First-principles data

Task: estimate the r2SCAN on HSE06 geometries result for the gold interstitial in diamond cubic Si (charge 0, spin 1/2, about Td symmetry, nucleus: Si with 4 Si at 2.36 Å, 4.7 Å from the atom with the most spin, mean of 4 alike) (remark: this charge is never the stable one; probably depends on the cell's size).
Answer: net unpaired spin inside the atomic Voronoi polyhedron 0.003 electrons